{"compound": "a-HfO₂ with OH coverage of 6.7 nm⁻²", "system": "Cl atom (bonded to Al; accepting an H bond from O) of intact adsorbed AlMeCl2, surface concentration Γ = 0.84 nm⁻²", "method": "r²SCAN+rVV10", "remark": "one small patch, and a learned potential made the glass; partly dissociated, with a bond stretched by over 18%", "r(Cl-Al) [Å]": 2.32, "H-bond distance as acceptor, measured to the H on the donor O [Å]": 2.20, "Δz above the uppermost heavy atom of the adsorbate-free surface [Å]": 0.4}
{"compound": "bare Si0.5Ge0.5(100), with buckled dimers (p(2×2))", "system": "Cl atom (bonded to Al; one of 2 alike) of intact adsorbed AlCl3, coverage 0.82 per nm²", "method": "r²SCAN+rVV10", "remark": "one random arrangement of the alloy", "r(Cl-Al) [Å]": 2.09, "Δz above the uppermost heavy atom of the adsorbate-free surface [Å]": 3.5}
{"compound": "SiO₂(101) (α-cristobalite, single SiOH: 4.9 nm⁻²)", "system": "Cl atom (bonded to Al; accepting 2 H bonds from O) of intact adsorbed [AlMe2Cl]2, surface concentration Γ = 0.61 nm⁻²", "method": "r²SCAN+rVV10", "remark": "partly dissociated, with a bond stretched by over 18%", "r(Cl-Al) [Å]": 2.22, "shortest d(H···A) of the accepted O–H···A hydrogen bonds [Å]": 1.98, "Δz above the uppermost heavy atom of the adsorbate-free surface [Å]": 1.8}
{"compound": "bare Co(0001) surface", "system": "Cl atom (in AlCl2; bonded to Al) of the adsorbed product of the step AlCl3 → AlCl2* + Cl*, surface concentration Γ = 1.19 nm⁻²", "method": "r²SCAN+rVV10", "remark": "the product may have lower forms", "r(Cl-Al) [Å]": 2.09, "Δz above the uppermost heavy atom of the adsorbate-free surface [Å]": 4.0}